1. gas-phase dissociation CuCp(PF3) → Cu(PF3) + Cp: B2GP-PLYP-D3(BJ)//ωB97X-D3(BJ) (remark: not checked against measurements) BDE at 0 K 4.11 eV
2. bare Ru(0001) surface, ordered monolayer of the alcohol C18H38O (R-OH → RO* + ½ H2, R = octadecyl), molecules packed at 4.54 per nm², 2 to a cell: rev-vdW-DF2 (remark: this kind of calculation missed its lab check; such tilts were far too large) average chain tilt angle with respect to the surface normal 39 degrees
3. gas-phase dissociation HfF4(thf) → HfF3(thf) + F, thf: tetrahydrofuran: B2GP-PLYP-D3(BJ)//ωB97X-D3(BJ) (remark: not checked against measurements) BDE at 0 K 7.02 eV
4. non-crystalline Al2O3 with 7.2 surface OH groups per square nanometer, reaction Mo(cht)(CO)3 → Mo(cht)(CO)2* + CO (Mo(cht)(CO)3 = tricarbonyl(cycloheptatriene)molybdenum) at a full inhibitor layer of (dimethylamino)trimethylsilane (bound by SiMe3(NMe2) + H* → SiC3H9* + C2H7N; 2.7 per nm²), less one molecule per cell,, slab cell with a surface area of 1.11 nm²: rev-vdW-DF2//r2SCAN+rVV10 (remark: not checked against measurements; an unconfirmed saddle; one patch of a glass that a learned potential made; the slab has a lower form) TS energy relative to separated reactants 0.87 eV, activation energy from the adsorbed state 1.70 eV, change in transition-state energy on inhibition, inhibited minus uninhibited, most favourable site on each surface 0.44 eV
5. Si(100)-p(2×2) + 5.1 HF/nm², adsorbed on the bare buckled-dimer surface, A = 1.18 nm² per surface cell: r2SCAN+rVV10 (remark: a rebuilt layer, which a real surface needn't reach; this method missed its lab check on level shifts) vacuum potential energy step change from the unmodified surface, relative to the deep-slab potential 0.23 eV
6. interstitial H near the a-HfO2/a-SiO2 interface, 5.5 Å from interface 2 in a-HfO2, bonded to 1 O for q = +2 and to 3 Hf for q = -1, E_F at the VBM of a-HfO2, relative to H2 molecules: HISS (remark: one site in one model; the H stays a proton, with its electrons on the stack's own atoms; not checked against measurements) E^f (q = 0) 1.75 eV
7. surface dissociation step CH2C* + * → CHC* + H* on Co/Si-terminated CoSi2(110): harmonic transition-state theory on rev-vdW-DF2 (remark: this method missed its lab check on barriers) log10 k_f(200 °C) in s⁻¹ 2.1, log10 k_f(300 °C) in s⁻¹ 4.0, log10 k_f(400 °C) in s⁻¹ 5.4, common logarithm of the rate constant of the back reaction in s⁻¹ per site, at 300 °C and unit coverages 6.4
8. amorphous mixed oxide of indium, gallium and zinc in the atomic proportions 1:1:2, Zn atom (bonded to 5 O at 1.97 to 2.38 Å), defect-free, melt-quenched sample 5: r²SCAN (remark: such values missed their lab check; a learned potential made the glass) ⁶⁷Zn quadrupolar coupling constant C_Q -11.8 MHz, electric field gradient asymmetry parameter 0.52